Calculated properties

According to r²SCAN-D4//ωB97X-D3(BJ), gaseous Mo(EtCp)(CO)2⁻ (singlet, anion of: dicarbonyl(ethylcyclopentadienyl)molybdenum) has a ΔE(singlet → triplet) excluding zero-point energy of 0.16 eV.
According to r²SCAN+rVV10, a top Zr atom (originally bonded to already come out onto the surface, 6.4 Å from its site, and has 6 F) carrying 4 Br (the surface has 4 F fewer) on fluorinated (-111)-oriented slab of monoclinic ZrO<sub>2</sub> with 18.0 × 10¹⁴ fluorine atoms per cm² (restructured surface, 1.33 nm² supercell) (remark: a state may be metastable; includes a rearrangement of the surface; the surface has many rebuilt forms, and lower ones may exist; the surface is metastable, as it has a lower form) has a Bader net atomic charge (NAC) of Zr of 2.38 e, a summed ligand Bader charge of -2.19 e, a displacement of the Zr atom toward the vacuum of 0.35 Å, a d<sub>min</sub>(Zr–surface) of 2.16 Å and a number of unbroken bonds between the Zr atom and the surface of 2.
According to rev-vdW-DF2, the reaction CH3CH(CH2)OH* → CH3C(CH2)OH* + H* on Ni(111) has a d(C–H) at the transition state for the bond being cleaved of 1.41 Å, a magnitude of the TS imaginary frequency with the slab atoms held fixed of 686 cm⁻¹, a Bader charge on the adsorbate in the transition state (net) of -0.28 e and a zero-point energy contribution to the forward activation barrier of -0.19 eV.
At the LAK on r²SCAN geometries level, a Ga atom (bonded to 4 O at 1.80 to 1.93 Å) (the higher in coupling of 2 such) in amorphous In-Ga-Zn oxide (In:Ga:Zn = 2:1:1) (defect-free, quenched sample 5) (remark: such values missed their lab check; a learned potential made the glass) shows a ⁷¹Ga QCC (C_Q) of 22.7 MHz.